Computed values

gas-phase reaction TaF5(OH2) → TaF5 + H2O by a collision-limit estimate on PBE0-D3(BJ) (remark: not checked against measurements) → log10 of an upper bound on the high-pressure rate constant in s⁻¹ at 200 °C 7.8, log10 of an upper bound on the high-pressure rate constant in s⁻¹ at 300 °C 9.2, log10 of an upper bound on the high-pressure rate constant in s⁻¹ at 400 °C 10.3
gas-phase reaction MnCp(CO)2(PEt3) → MnCp(CO)(PEt3) + CO by a collision-limit estimate on ωB97M(2)//PBE0-D3(BJ) (remark: not checked against measurements; the functionals disagree widely; far from the other functionals) → log10 of an upper bound on the high-pressure rate constant in s⁻¹ at 200 °C -15.3, log10 of an upper bound on the high-pressure rate constant in s⁻¹ at 300 °C -9.2, log10 of an upper bound on the high-pressure rate constant in s⁻¹ at 400 °C -4.9
the gas-phase reaction MnCp(C2Me2)(CO)2 → MnCp(C2Me2)(CO) + CO, C2Me2: 2-butyne by a collision-limit estimate on CCSD(T)//PBE0-D3(BJ) (remark: not checked against measurements; a ground state's spin is unsure) → log10 of an upper bound on the high-pressure rate constant in s⁻¹ at 200 °C 4.0, log10 of an upper bound on the high-pressure rate constant in s⁻¹ at 300 °C 6.7, log10 of an upper bound on the high-pressure rate constant in s⁻¹ at 400 °C 8.5
the gas-phase reaction AlEt3(AsH3) → AlEt3 + AsH3 by a collision-limit estimate on CCSD(T)//PBE0-D3(BJ) (remark: not checked against measurements; at the collision or kT/h limit) → log10 of an upper bound on the high-pressure rate constant in s⁻¹ at 200 °C 13.0
gas-phase reaction MoCp(CO)2(NO) → Mo(CO)2(NO) + Cp by a collision-limit estimate on PBE0-D3(BJ) (remark: not checked against measurements) → log10 of an upper bound on the high-pressure rate constant in s⁻¹ at 200 °C -32.4, log10 of an upper bound on the high-pressure rate constant in s⁻¹ at 300 °C -23.0, log10 of an upper bound on the high-pressure rate constant in s⁻¹ at 400 °C -16.5
the gas-phase reaction SiH3(NsBu2) → SiH2(NsBu2) + H by a collision-limit estimate on CCSD(T)//PBE0-D3(BJ) (remark: not checked against measurements) → log10 of an upper bound on the high-pressure rate constant in s⁻¹ at 200 °C -24.4, log10 of an upper bound on the high-pressure rate constant in s⁻¹ at 300 °C -17.2, log10 of an upper bound on the high-pressure rate constant in s⁻¹ at 400 °C -12.1
the gas-phase reaction Cu(nacnac)(N2) → Cu(nacnac) + N2, nacnac: N,N'-dimethyl-2,4-pentanediiminato by a collision-limit estimate on ωB97M-V//PBE0-D3(BJ) (remark: not checked against measurements; at the collision or kT/h limit) → log10 of an upper bound on the high-pressure rate constant in s⁻¹ at 300 °C 13.1, log10 of an upper bound on the high-pressure rate constant in s⁻¹ at 400 °C 13.1
gas-phase reaction AlH2(SiH3) → AlH2 + SiH3 by a collision-limit estimate on ωB97M(2)//PBE0-D3(BJ) (remark: not checked against measurements) → log10 of an upper bound on the high-pressure rate constant in s⁻¹ at 200 °C -15.4, log10 of an upper bound on the high-pressure rate constant in s⁻¹ at 300 °C -9.9, log10 of an upper bound on the high-pressure rate constant in s⁻¹ at 400 °C -5.9
gas-phase reaction SbMe2(iBu) → SbMe2 + iBu by a collision-limit estimate on ωB97M(2)//PBE0-D3(BJ) (remark: not checked against measurements) → log10 of an upper bound on the high-pressure rate constant in s⁻¹ at 200 °C -7.4, log10 of an upper bound on the high-pressure rate constant in s⁻¹ at 300 °C -2.6, log10 of an upper bound on the high-pressure rate constant in s⁻¹ at 400 °C 0.7
gas-phase reaction BH3 → BH2 + H by a collision-limit estimate on ωB97M(2)//PBE0-D3(BJ) (remark: not checked against measurements) → log10 of an upper bound on the high-pressure rate constant in s⁻¹ at 200 °C -31.7, log10 of an upper bound on the high-pressure rate constant in s⁻¹ at 300 °C -23.2, log10 of an upper bound on the high-pressure rate constant in s⁻¹ at 400 °C -17.2
gas-phase reaction SiMe3(nBu) → SiMe3 + nBu by a collision-limit estimate on PBE0-D3(BJ) (remark: not checked against measurements) → log10 of an upper bound on the high-pressure rate constant in s⁻¹ at 200 °C -18.9, log10 of an upper bound on the high-pressure rate constant in s⁻¹ at 300 °C -12.1, log10 of an upper bound on the high-pressure rate constant in s⁻¹ at 400 °C -7.3
gas-phase reaction Cu(thd) → Cu + thd, thd: 2,2,6,6-tetramethyl-3,5-heptanedionato by a collision-limit estimate on ωB97M-V//PBE0-D3(BJ) (remark: not checked against measurements) → log10 of an upper bound on the high-pressure rate constant in s⁻¹ at 200 °C -19.1, log10 of an upper bound on the high-pressure rate constant in s⁻¹ at 300 °C -12.5, log10 of an upper bound on the high-pressure rate constant in s⁻¹ at 400 °C -8.0
the gas-phase reaction WO2(OMe)2 → WO2(OMe) + OMe by a collision-limit estimate on r²SCAN-D4//PBE0-D3(BJ) (remark: not checked against measurements) → log10 of an upper bound on the high-pressure rate constant in s⁻¹ at 200 °C -28.5, log10 of an upper bound on the high-pressure rate constant in s⁻¹ at 300 °C -20.1, log10 of an upper bound on the high-pressure rate constant in s⁻¹ at 400 °C -14.3
gas-phase reaction Ru(hfac)2 → Ru(hfac) + hfac, hfac: hexafluoroacetylacetonato by a collision-limit estimate on ωB97M(2)//PBE0-D3(BJ) (remark: not checked against measurements; a ground state's spin is unsure) → log10 of an upper bound on the high-pressure rate constant in s⁻¹ at 200 °C -28.6, log10 of an upper bound on the high-pressure rate constant in s⁻¹ at 300 °C -19.8, log10 of an upper bound on the high-pressure rate constant in s⁻¹ at 400 °C -13.6
the gas-phase reaction GaMe3(OMe2) → GaMe3 + Me2O by a collision-limit estimate on PBE0-D3(BJ) (remark: not checked against measurements) → log10 of an upper bound on the high-pressure rate constant in s⁻¹ at 200 °C 12.7
gas-phase reaction BiH2Cl → BiH2 + Cl by a collision-limit estimate on CCSD(T)//PBE0-D3(BJ) (remark: not checked against measurements) → log10 of an upper bound on the high-pressure rate constant in s⁻¹ at 200 °C -15.7, log10 of an upper bound on the high-pressure rate constant in s⁻¹ at 300 °C -10.2, log10 of an upper bound on the high-pressure rate constant in s⁻¹ at 400 °C -6.3